Calculated properties

r²SCAN+rVV10 run on ZrCp(NMe2)3 adsorbed on GaN(0001), with OH on three in four of the top Ga atoms and H2O on the rest, molecular adsorbate, areal density 0.95 nm⁻² (remark: the slab has an unscreened polarization field; the surface is metastable, as it has a lower form) finished: shortest hydrogen bond (O-H···N, from the surface's H to the acceptor) = 2.33 Å, largest change in Zr-C bond length on adsorption = -0.052 Å, largest change in Zr-N bond length on adsorption = 0.032 Å, largest change in C-N bond length on adsorption = 0.015 Å